Sc₅Pt₉Si₇ (space group P-6, no. 174) by r2SCAN → bulk modulus 177 GPa
Ba₂TaN₃ (space group C2/c, no. 15) by r2SCAN+rVV10 → bulk modulus 70 GPa